DFT results

| formula | space group | case | theory | remark | isotropically averaged lattice contribution to the thermal conductivity at room temperature (DFT+U, r2SCAN functional) [W/(m·K)] | r2SCAN+U BTE phonon thermal conductivity κ_ph in the direction of poorest heat conduction at room temperature [W/(m·K)] | κ_lat anisotropy ratio (max/min) at room temperature from BTE calculations using r2SCAN with a Hubbard U correction |
|---|---|---|---|---|---|---|---|
| Gd3CuO6 | P-1 | temperature: 300 | Boltzmann equation in r²SCAN+U | without scattering by spins | 3.38 | 2.87 | 1.30 |
| Fe₅(PO₄)₄ | P1̄ | temperature: 300 | Boltzmann equation in r²SCAN+U | without scattering by spins | 3.53 | 2.29 | 2.12 |
| Li₃Cr₂VO₆ (lithium chromium vanadium oxide) | C2/m | temperature: 300 | Boltzmann equation in r²SCAN+U | without scattering by spins | 9.30 | 5.73 | 1.99 |
| MnVO4 | Cmcm | temperature: 300 | Boltzmann equation in r²SCAN+U | without scattering by spins | 6.90 | 5.54 | 1.37 |